First-principles data

HSE06 hybrid DFT gives a (100)-oriented surface of Ru2NiCuAl4 in I4mm, tetragonal (6.0 Å thick film) a work function of 4.7 eV.